{"compound": "palladium silicide", "space_group": "P6̄2m, no. 189", "system": "vacancy-mediated migration of magnesium, substituting for Pd, as a complex with a vacant Pd site", "method": "DFT (r2SCAN)", "remark": "not checked against measurements; the whole cell distorts, so it may depend on the cell's size; activation energies built on it missed their lab check", "activation energy for migration within the (001) plane [eV]": 1.17, "upper-bound activation energy for migration in three dimensions [eV]": 1.50, "maximum saddle-point energy of the dopant-moving jumps, with the lowest dopant–vacancy pair as zero [eV]": 0.45}
{"compound": "SiH₂I on the Ni/Si-terminated (111) surface of NiSi at an initial PF₃ coverage of 2.6 nm⁻²", "system": "periodic surface cell of 1.16 square nanometres", "method": "rev-vdW-DF2", "remark": "this method missed its lab check on clean surfaces", "formation energy referenced to gas-phase SiH₄, HI and H₂ [eV]": -1.69, "ΔΔE_ads vs. clean surface (positive = weaker binding) [eV]": 0.15}
{"compound": "cristobalite-like GeSe2", "space_group": "I-42d", "system": "interstitial Ta, with the pure elements as reservoirs", "method": "rev-vdW-DF2 with HSE06 band edges", "remark": "a lower state may be missing; not checked against measurements", "midgap formation energy [eV]": 0.75, "stable charge state q at midgap EF [e]": 0.00}
{"compound": "germanium", "system": "Au_{Ge} defect, at the measured lattice, charge 0, spin 1/2, about Cs symmetry, nucleus: Ge with 4 Ge at 2.43 to 2.46 Å, 4.73 Å from the atom with the most spin, mean of 2 alike", "method": "r²SCAN on HSE06 geometries", "remark": "sensitive to the k-mesh; rough, as it's sensitive to the k-mesh; the isotropic part lacks core polarization", "⁷³Ge isotropic HF parameter a [MHz]": -6.57, "anisotropic ⁷³Ge hyperfine coupling constant b (A∥ = a + 2b) [MHz]": -1.14}
{"compound": "Si", "space_group": "Fd-3m", "system": "interstitial Ge at the 90° Shockley partial, Burgers vector 1/6⟨112⟩, line along ⟨110⟩, glide plane (111), core structure: glide set, with the single-period reconstruction, one defect per 15.4 Å of line", "method": "dielectric-dependent r²SCAN hybrid on r²SCAN geometries", "remark": "the same calculation in r2SCAN missed its lab check; the clean core has a lower form, which was corrected for", "Eb to the dislocation (Eb > 0 attractive), EF at midgap, q_core = 0, q_bulk = +2 [eV]": 2.17}
{"compound": "SiBr₄ + (CH₃)₃CNH₂ → SiBr₃NHC(CH₃)₃ + HBr (gas-phase protonolysis)", "method": "r²SCAN-D4//ωB97X-D3(BJ)", "reaction enthalpy ΔHr (298 K) [kJ/mol]": 6.4}
{"compound": "amorphous In-Ga oxide (In:Ga = 1:5)", "system": "H atom (neighbours In at 1.68 Å (which has 4 O), Ga at 2.17 Å (3 O); nearest O at 2.46 and 2.49 Å) at an O vacancy holding one H (charge -1; as H on metal; the missing O was bonded to 1 In and 2 Ga; nearest metals Ga at 1.4 Å, Ga at 1.6 Å, In at 2.4 Å, Ga at 2.8 Å and Ga at 3.4 Å)", "method": "DFT (r2SCAN)", "remark": "such values missed their lab check, which had only other elements; a learned potential made the glass; metals trap two of the electrons, and in HSE06 such forms are almost never as stable as charge +1", "²H C_Q [MHz]": 0.075, "quadrupolar asymmetry parameter ηQ": 0.17}
{"compound": "HZO", "space_group": "Pc, no. 7", "system": "Al_{Zr}–W_{Hf} center, chemically ordered alloy, most stable configuration at every charge state", "method": "hybrid DFT (HSE06)", "remark": "not checked against measurements", "V_rel (q = +1, EF = VBM) [Å³]": -7.3, "relaxation volume (charge state +1, electron reservoir at the CBM) [Å³]": -5.5, "sensitivity of the defect formation energy to biaxial tensile strain in the (001) plane, charge state +1, electron chemical potential at the VBM [meV/%]": 120, "strain coefficient of the formation energy for uniaxial stress along [100], tension positive, charge state q = +1, EF = VBM [meV/%]": -53}
{"compound": "β-Si₃N₄(0001) surface with 6.0 NH₂/nm² and 6.0 NH/nm²", "system": "reaction N-H* + N-Ga(NH2)2* → (N)2Ga(NH2)* + NH3 (condensation; following N-H* + GaMe3 → N-GaMe2* + CH4 and then N-GaMe2* + NH3 → N-GaMe(NH2)* + CH4 and then N-GaMe(NH2)* + NH3 → N-Ga(NH2)2* + CH4; the grafted Ga is bonded to one N and one NH2 of the surface), computational cell spanning 1.50 nm^2", "method": "r²SCAN+rVV10", "remark": "the saddle covers only part of the step", "change in the slab's outward dipole per supercell on going from the initial surface to the saddle point [e Å]": 0.45}
{"compound": "gas-phase dissociative ionization e⁻ + CuCp(OH2) → CuCp + H2O⁺ + 2 e⁻", "method": "CCSD(T)//ωB97X-D3(BJ)", "remark": "not checked against measurements", "thermochemical threshold at 0 K [eV]": 13.50}
{"compound": "Ti₂AlC", "space_group": "P6₃/mmc, no. 194", "system": "vacancy-mediated migration of gallium, substituting for Al, as a complex with a vacant Al site", "method": "DFT (r2SCAN)", "remark": "this method missed its lab check; diffusion in real samples may be far faster", "Ea for diffusion, equilibrium cv, vs. bulk Al [eV]": 3.85}
{"compound": "SiH₃SiH₂SiH₂ adsorbed at 4.0 N(CH₃)₂ nm⁻² precoverage on the Si-terminated tetragonal WSi₂(112) surface", "system": "periodic surface cell of 1.24 square nanometres", "method": "r²SCAN+rVV10//rev-vdW-DF2", "remark": "the same calculation in rev-vdW-DF2 missed its lab check on clean surfaces", "ΔE_form (ref. SiH₄(g) and H₂(g)) [eV]": -0.47, "ΔΔE_ads vs. clean surface (positive = weaker binding) [eV]": 0.63}
{"compound": "Mo replacing Al near the interface of amorphous Al₂O₃ on a single MoS₂ layer", "system": "distance to interface 1 = 2.0 Å, in a-Al₂O₃, O coordination number 4", "method": "HSE06+D3(BJ)", "remark": "one site in one model; includes a wider rearrangement of the stack; the defect moves or rebonds away from this site; not converged with the cell's size; an unsure charge correction; this method missed its lab check", "effective correlation energy U_eff at charge state +2 [eV]": 1.24}
{"compound": "amorphous indium gallium zinc oxide with an atomic ratio of In:Ga:Zn = 10:1:1", "system": "In atom (bonded to 6 O; 3.54 Å from the defect) at an O vacancy (charge 0; the missing O was bonded to 2 In, 1 Ga and 1 Zn; nearest metals In at 1.4 Å, Ga at 1.7 Å, In at 2.5 Å, Zn at 2.6 Å and In at 3.5 Å)", "method": "HSE06 on r²SCAN geometries", "remark": "such values missed their lab check, which had only other elements; a learned potential made the glass", "¹¹⁵In quadrupolar coupling constant C_Q [MHz]": -158}
{"compound": "amorphous indium gallium zinc oxide with an atomic ratio of In:Ga:Zn = 1:1:2", "system": "Zn atom (bonded to 4 O; 2.52 Å from the defect) at interstitial H (charge -1; as a hydroxyl; nearest metals Zn at 2.4 Å, Zn at 2.4 Å, Zn at 2.5 Å, Zn at 2.8 Å and In at 2.9 Å)", "method": "HSE06 on r²SCAN geometries", "remark": "such values missed their lab check; a learned potential made the glass; it may ionize in a larger cell; metals trap two of the electrons, and in HSE06 such forms are almost never as stable as charge +1; includes a lasting rearrangement of the glass; the sign means little, as η is near 1", "zinc-67 quadrupolar coupling C_Q [MHz]": -18.4}
{"compound": "intermediate in the aqueous cleavage of the Si-O bond of Si(CH3)(OH)2-OH (a cluster model of a low-k organosilicate) by OH⁻", "system": "3 further explicit waters, etchant at 1 mol/L, associative path; at this point: adduct", "method": "ωB97M-V/SMD//B3LYP-D4", "WBI of the Si–O bond to the leaving group": 0.65, "IAO partial charge of the central Si [e]": 1.77, "intrinsic atomic orbital (IAO) charge of the departing oxygen [e]": -0.89}
{"compound": "cubic zinc-blende AlN with 8.33% of the cations substituted by Be and 8.33% by Hf", "system": "zero pressure, one Al₄₀Be₄Hf₄N₄₈ SQS", "method": "DFT (r2SCAN)", "remark": "the same calculation in HSE06 missed its lab check", "computed electronic band gap (counting any defect levels) [eV]": 3.03}
{"compound": "AlSb", "space_group": "F-43m", "system": "Te on Sb's site at the Al core of the 30° Shockley partial, Burgers vector 1/6⟨112⟩, line along ⟨110⟩, glide plane (111), core structure: glide set, with its core atoms paired along the line, one defect per 17.5 Å of line", "method": "HSE06 on r²SCAN geometries", "remark": "not checked against measurements", "most stable charge state at the dislocation core with the Fermi level at mid-gap [e]": 1, "most stable charge state in the bulk with the Fermi level at mid-gap [e]": 1}
{"compound": "gaseous C3H6", "system": "name: propene", "method": "binary-encounter-Bethe (BEB) theory on G0W0 levels//ωB97X-D3(BJ)", "remark": "not checked against measurements", "k_ion (Maxwellian electrons, kBT = 2 eV) [m³/s]": 1.7e-16, "k_ion (Maxwellian electrons, kBT = 3 eV) [m³/s]": 1.5e-15, "k_ion (Maxwellian electrons, kBT = 5 eV) [m³/s]": 1e-14, "k_ion (Maxwellian electrons, kBT = 10 eV) [m³/s]": 5.6e-14}
{"compound": "bixbyite-structure In₂O₃(111) surface hydroxylated with 3.4 bridge-bonded OH per nm²", "system": "reaction O-H* + SnCl4 → O-SnCl3* + HCl (first ligand exchange), 1.78 nm² simulation cell", "method": "transition-state theory on rev-vdW-DF2//r²SCAN+rVV10", "remark": "r2SCAN+rVV10 missed its lab check on barriers; a lower path may exist; the products lie above the transition state", "log10 of the reaction rate per free site in s⁻¹ from the gas at 1 Torr and 400 °C": 2.9, "log10 k_ads→TS (k in s⁻¹) at 100 °C": -2.9, "log10 k_ads→TS (k in s⁻¹) at 200 °C": 0.6, "log10 k_ads→TS (k in s⁻¹) at 300 °C": 2.8, "log10 k_ads→TS (k in s⁻¹) at 400 °C": 4.4}
{"compound": "aluminum nitride", "system": "Ge_{Al}–Ge_{Al} center, charge 0, atom: Ge with 4 N at 1.81 to 1.89 Å, part of the defect", "method": "DFT (r2SCAN)", "net Bader charge on Ge in the ground state [e]": 2.01}
{"compound": "rhombohedral LaAlO3", "space_group": "R-3c", "system": "interstitial As, with the pure elements as reservoirs", "method": "hybrid DFT (HSE06)", "remark": "a lower state may be missing; the guest may have taken a host atom's site; not converged with the cell's size; not checked against measurements", "defect formation energy of the -3 charge state for EF at the valence band edge [eV]": 22.19}
{"compound": "monoclinic zirconia", "system": "Ga_{Zr} defect, charge 0, spin 1/2, about C1 symmetry, nucleus: O with 3 Zr at 2.05 to 2.20 Å, 2.73 Å from the atom with the most spin", "method": "PBEsol on HSE06 geometries", "remark": "a lower, rearranged state exists; the sign means little, as η is near 1", "nuclear quadrupole coupling constant of ¹⁷O [MHz]": -1.40}
{"compound": "α-Al2O3", "space_group": "R-3c", "system": "Hf on Al's site next to Y on Al's site, charge 0, spin 1/2, about C3 symmetry, nucleus: Al with 6 O at 1.82 to 1.99 Å, 2.9 Å from the atom with the most spin, mean of 3 alike", "method": "hybrid DFT (HSE06)", "²⁷Al quadrupolar coupling constant [MHz]": 3.81, "electric field gradient asymmetry parameter": 0.56, "local spin population from Voronoi analysis [electrons]": 0.002, "s contribution to the site's PAW-sphere spin magnetisation [electrons]": 0.001, "Nd↑ − Nd↓ in the atom's PAW sphere [electrons]": 0.001}
{"compound": "bulk ScF3", "space_group": "Pm-3m", "system": "etch reaction ScF3(s) + 3 CF3COOH(g) → Sc(CF3COO)3(g) + 3 HF(g)", "method": "RPBE//r²SCAN+rVV10", "remark": "only r2SCAN+rVV10 has a lab check's verdict", "net reaction energy per atom removed [eV]": 2.70}
{"compound": "reactant complex of the gas-phase ligand exchange Rh(acac)(cod) + AlH(CH3)2 → RhH(cod) + Al(acac)(CH3)2", "system": "singlet; acac: acetylacetonate, cod: 1,5-cyclooctadiene", "method": "PW6B95-D3(BJ)//ωB97X-D3(BJ)", "remark": "not checked against measurements", "ΔH_298 with respect to the isolated reactants [kJ/mol]": -83.2}
{"compound": "the aqueous cleavage of the Si-P bond of SiH2(OH)-PH2 (a cluster model of phosphorus-doped silicon) by HF with H3O⁺", "system": "3 further explicit waters, etchant at 1 mol/L, its parts already together, associative path", "method": "PBE0-D3(BJ)/SMD//B3LYP-D4", "remark": "this method missed its lab check", "Gibbs energy of the fourth transition state relative to the separated reactants (Si-P breaks, Si-O breaks and H transfer, 25 °C) [kJ/mol]": 6.6, "Gibbs energy ΔG of the post-reactive complex relative to the reactants at infinite separation (25 °C) [kJ/mol]": -57.5}
{"compound": "platinum dialuminide", "space_group": "Fm3̄m, no. 225", "system": "Re_{Pt} defect", "method": "optB86b-vdW on r²SCAN geometries", "remark": "not checked against measurements", "Re impurity formation energy, referenced to bulk Re and bulk Pt [eV]": 3.41}
{"compound": "stack of 4 MoS₂ monolayers arranged as AbA CaC AcA CaC", "system": "sites labeled bottom to top, uppercase for anions and lowercase for cations", "method": "optB86b-vdW", "remark": "not checked against measurements; this method probably binds layers somewhat too strongly", "interlayer binding energy per unit area per interface [meV/Å²]": 25.29}
{"compound": "decomposition of surface-bound CH₃OH to surface-bound CH₂OH and H on Mo(110) with 1.7 coadsorbed C₆H₆ per nm²", "system": "periodic surface cell of 1.75 square nanometres", "method": "rev-vdW-DF2", "remark": "this method missed its lab check on clean surfaces' barriers", "energy barrier for the surface reaction from the adsorbed initial state [eV]": 0.66, "ETS − E(separately adsorbed products) [eV]": 1.25}
{"compound": "hydroxylated β-Ga2O3(010), with 5.8 terminal OH and 5.8 bridging OH per nm²", "system": "etch step *Ga + *OH + HF(g) + H2O(g) → *Ga-F + H2O(g) + H2O(g) (HF turning OH into H2O, with H2O as the proton's relay), 1.37 nm² cell", "method": "r²SCAN+rVV10", "remark": "the saddle covers only a later part of the step", "Ga-F distance at the transition state (a bond that the reaction forms) [Å]": 1.90, "O···H distance in the TS, shorter of the two bonds that form [Å]": 0.99, "O···H distance in the TS, longer of the two bonds that form [Å]": 1.25, "scissile F–H bond length in the transition structure [Å]": 1.78, "scissile O–H bond length in the transition structure [Å]": 1.20, "scissile O–Ga bond length in the transition structure [Å]": 1.93}
{"compound": "TiN(001)/monoclinic HfO₂(010)/TiN(001) capacitor with excess oxygen (7.5 atoms/nm²)", "system": "O atom (bonded to 2 Ti at 1.92 to 2.11 Å and 1 Hf at 2.07 Å; 2.9 Å from the defect's centre; 1.8 Å into the monoclinic HfO2(010) from the electrode's outer plane) at N on O's site (1.5 Å into the monoclinic HfO2(010) from the electrode's outer plane) in a stack", "method": "r²SCAN ΔSCF", "remark": "atoms' shifts narrowly missed their lab check; one small model of the interface; includes a wider rearrangement of the stack; the shift's zero is unsure by a few tenths of an eV", "O 1s core-level shift relative to the mean binding energy 3 to 5.5 Å from the metal in defect-free monoclinic HfO₂(010) [eV]": -1.21}